Cr2Mo2Te5 in P-1; r2SCAN+rVV10 (remark: the magnetic order is undecided); net magnetic moment 0.80 μB per atom
Fe4Be3Si in I4/mcm; GGA-PBEsol; net magnetic moment 0.67 μB per atom
SnIrTeSe6 in C2/m; r2SCAN+rVV10; net magnetic moment 0.00 μB per atom
Na9Li4Fe3Zr3Ti5O27 in P3; r²SCAN; net magnetic moment 0.00 μB per atom